First-principles data

HSE06 gives an isolated sheet of diphosphorus triselenide (P21/c, no. 14) (1L) an electron affinity (EA) of 3.32 eV.